First-principles data

Au3Mg2Ti(101) surface (P4/mmm, no. 123), 6.0 Å film; r²SCAN+D3(BJ)-ATM (remark: doubtful: it includes the strain energy of another functional's geometry); specific surface energy: 1.44 J/m2
CrRu3 (P-6m2), (11-20) surface, 6.7 Å film; PBEsol; specific surface energy: 3.39 J/m2
GaInTe3(001) surface (P21/c, no. 14), 16.6 Å film; PBEsol; specific surface energy: 0.32 J/m2
ScPdGa (Pnma), (001) surface, 15.0 Å film; SOGGA (remark: doubtful: it includes the strain energy of another functional's geometry); specific surface energy: 2.05 J/m2
Mg4O5V(001) surface (I4/m, no. 87), 6.4 Å film; SevenNet-l3i5 (machine-learned potential) (remark: not the ground state); specific surface energy: 0.84 J/m2
OZr3(11-20) surface (P6322, no. 182), 11.2 Å film; HSE06 (remark: doubtful: it includes the strain energy of another functional's geometry); specific surface energy: 2.38 J/m2
Co3V(311) surface (Pm-3m, no. 221), 4.2 Å film; PBEsol (remark: doubtful: the cells may differ in a second way, such as a distortion that only some of them made, so their differences needn't come from the stated change); specific surface energy: 3.37 J/m2
α-NaO3V(001) surface (C2/c, no. 15), 11.1 Å film; WC (remark: doubtful: it includes the strain energy of another functional's geometry); specific surface energy: 0.45 J/m2
Cl6GeRbSc(11-20) surface (P312, no. 149), 13.3 Å film; PBEsol; specific surface energy: 0.16 J/m2
InScZr4(010) surface (Cmmm, no. 65), 21.2 Å film; r²SCAN+SOC (remark: doubtful: it includes the strain energy of another functional's geometry); specific surface energy: 1.98 J/m2
CaPb2Te3(10-10) surface (P-3m1, no. 164), 11.8 Å film; PET-MAD-S 1.6 (machine-learned potential); specific surface energy: 0.47 J/m2
GaIn6Sn2(100) surface (C2/m, no. 12), 12.4 Å film; BEEF-vdW (remark: doubtful: it includes the strain energy of another functional's geometry); specific surface energy: 0.36 J/m2
B4Ir4La(001) surface (P42/n, no. 86), 7.9 Å film; r²SCAN+SOC (remark: doubtful: it includes the strain energy of another functional's geometry); specific surface energy: 2.09 J/m2
Au3V(001) surface (P4/nmm, no. 129), 13.3 Å film; PET-OMAD-S (machine-learned potential); specific surface energy: 1.36 J/m2
Au5SrZn(100) surface (I-4m2, no. 119), 3.6 Å film; PBEsol; specific surface energy: 1.08 J/m2
Ir3Rh(0001) surface (P63/mmc, no. 194), 11.0 Å film; BLYP (remark: doubtful: it includes the strain energy of another functional's geometry); specific surface energy: 1.40 J/m2